Compound & Space group & System & measured & Functional & low-frequency dielectric constant \\
\hline
CsO8W2Y & P-3m1, no. 164 & - & - & GGA-PBEsol & 6.9 \\
wurtzite magnesium telluride & - & ε_[11-20] = -1%, uniaxial & unstrained MgTe (β, wurtzite, P63mc): static permittivity 6.1 & GGA-PBEsol & 8.0 \\
ordered Cd0.4Zn0.6S0.4Se0.6 & Imm2, no. 44 & ε_[010] = -2.25%, uniaxial & - & r²SCAN & 9.5 \\
FrLuSe2 & R-3m, no. 166 & +1.6% (10-10) biaxial strain & - & r²SCAN & 12.9 \\